DFT results

## magnesium zirconium oxide MgZr₂O₅ [Cmcm, orthorhombic]
r²SCAN results
CBM effective mass: 1.58 m_0

## ordered Sn₀.₂₅Si₀.₂₅Ge₀.₅ [Pmm2, orthorhombic], under uniaxial strain of -1.6% in the [100] direction
TPSS results
cell volume per atom: 25.4 Å^3/atom

## iron platinum boride Fe₃PtB₂ [Fmm2, orthorhombic], lattice parameters set to Fe₃NiB₂ values
r²SCAN results
remark: without LO-TO splitting
highest phonon wavenumber at q = 0 (without LO–TO splitting): 618 cm^-1

## calcium hafnium vanadium antimonide Ca₂HfVSb₄ [P2/m, monoclinic]
MACE-MPA-0 (machine-learned potential) results
E_form: -0.52 eV per atom

## CsKTe [P4/nmm]
GGA-PBEsol results
cell volume per atom: 45.2 Å^3/atom

## scandium vanadium boride ScV₃B₈ [P6/mmm, hexagonal]
r²SCAN results
lattice parameter a: 3.012 Å
c lattice constant: 12.60 Å
crystal density: 4.770 g/cc
⟨d_NN⟩: 1.937 Å

## Mg3Zn2S2SeTe2 [Cm]
PET-OMat-S (machine-learned potential) results
G_H: 18.70 GPa
aggregate Young's modulus Y (VRH): 49.28 GPa
highest Γ-point phonon frequency of the simulation cell: 341.1 cm^-1
energy of mixing ΔE_mix (reference states: Zn₅S₂SeTe₂ and Mg₅S₂SeTe₂, both in space group Cm): 39.53 meV per atom
Poisson's ratio (Hill): 0.318
polycrystalline longitudinal sound velocity: 4.303 km s⁻¹

## calcium sulfide CaS₂ [C2/c, monoclinic]
AFQMC results
crystal binding energy relative to isolated atoms: 4.172 eV per atom

## CaSiTeO₆ [P6̄c2, hexagonal], under uniaxial strain of +3% in the [0001] direction
HLE16 results
average high-frequency dielectric constant: 3.006
static refractive index n(0) averaged over directions: 1.734
optical anisotropy Δn (n_e − n_o): -0.178

## Pb₂SnSiO₈ [C2/m, monoclinic], lattice parameters set to SnGe₂SiO₈ values
HSE06 results
theoretical E_g: 3.33 eV

## ScInGaN3 [P3m1]
TM results
theoretical lowest direct bandgap: 1.729 eV

## LaBaS₂F [P4/nmm, tetragonal], (100) biaxial strain, ε = -1%
GGA-PBEsol results
theoretical lowest direct bandgap: 0.275 eV

## intermetallic LaAu₄Pd [F4̄3m, cubic]
TM results
cell volume per atom: 19.5 Å^3/atom

## Zn₃PbS₂Te₂ [R3m, rhombohedral]
GGA-PBEsol results
E_form: -0.44 eV per atom

## NaIF₆ [R3̄, rhombohedral]
PBEsol+SOC results
frequency of the lowest Γ-point optical mode (negative values denote imaginary frequencies): 36.88 cm^-1

## BAl₂N₃ [Cc, monoclinic]
r²SCAN results
remark: without LO-TO splitting
highest phonon wavenumber at q = 0 (without LO–TO splitting): 864 cm^-1